First-principles data

At the DFT-PBEsol level, a single Ru adatom on a pseudomorphic Ru monolayer on Ta(110) (remark: not checked against measurements; the adatom is partly embedded, or the surface buckles under it; the clean slab's structure differs between functionals; the added element's arrangement is assumed) shows an adatom–surface atom exchange barrier, Eex of 0.486 eV.